Computed values

With harmonic transition-state theory on optB88-vdW//rev-vdW-DF2, we obtain for the reaction Ir(EtCp)(CO)2* → Ir(CO)2* + (EtCp)* on Ir(111) precovered with 5.6 CO per nm² (1.61 nm² cell) (remark: the same calculation in rev-vdW-DF2 missed its lab check on clean surfaces' barriers; may be too fast, as any rise to the separated fragments isn't counted) a log₁₀ of the forward rate constant kf (s⁻¹) at 200 °C of 10.7, a log₁₀ of the forward rate constant kf (s⁻¹) at 300 °C of 11.2 and a log₁₀ of the forward rate constant kf (s⁻¹) at 400 °C of 11.6. With harmonic transition-state theory on r²SCAN+rVV10//rev-vdW-DF2, we obtain for CCHCHCCHC* → CCHCHC* + CHC* on CO-precovered Rh(111) (4.0 CO/nm²) (1.01 nm² cell) (remark: the same calculation in rev-vdW-DF2 missed its lab check on clean surfaces' barriers; the slab's lower magnetic state isn't used) a log₁₀ of the forward rate constant kf (s⁻¹) at 200 °C of -1.1, a log₁₀ of the forward rate constant kf (s⁻¹) at 300 °C of 1.5, a log₁₀ of the forward rate constant kf (s⁻¹) at 400 °C of 3.4 and a base-10 logarithm of the per-site reverse rate constant in s⁻¹ at 300 °C and unit coverages of 2.1. With harmonic transition-state theory on optB88-vdW//rev-vdW-DF2, we obtain for the reaction Mo(PhEt)2* → Mo(PhEt)* + PhEt* on Mo(321) precovered with 5.4 CO per nm² (1.67 nm² cell, PhEt: ethylbenzene) (remark: the same calculation in rev-vdW-DF2 missed its lab check on clean surfaces' barriers; an adsorbate's ring lies on the surface, and has nearly left its metal; may be too fast, as any rise to the separated fragments isn't counted) a log₁₀ of the forward rate constant kf (s⁻¹) at 200 °C of 8.7, a log₁₀ of the forward rate constant kf (s⁻¹) at 300 °C of 9.4 and a log₁₀ of the forward rate constant kf (s⁻¹) at 400 °C of 10.0. Calculations on the reaction Ru(C2H5)Cp(CO)2* + O* → Ru(CH3CH)Cp(CO)2* + OH* on Ru(0001) precovered with 5.0 O per nm² (1.59 nm² cell) with harmonic transition-state theory on RPBE//rev-vdW-DF2 (remark: may be too fast, as any rise to the separated fragments isn't counted) yield a log10 of the forward reaction rate per site in s⁻¹ at unit coverages and 200 °C of 0.5 and a log10 of the forward reaction rate per site in s⁻¹ at unit coverages and 300 °C of 2.6. With harmonic transition-state theory on rev-vdW-DF2, we obtain for the reaction iPr-amd* → CH3CH(CH3)NCCH3* + CH3CH(CH3)N* on Al/Cu-terminated θ-CuAl2(101) (iPr-amd: N,N'-diisopropylacetamidinate) (remark: this method missed its lab check on barriers) a log₁₀ of the forward rate constant kf (s⁻¹) at 200 °C of 0.2, a log₁₀ of the forward rate constant kf (s⁻¹) at 300 °C of 2.2, a log₁₀ of the forward rate constant kf (s⁻¹) at 400 °C of 3.6 and a base-10 logarithm of the per-site reverse rate constant in s⁻¹ at 300 °C and unit coverages of -2.0.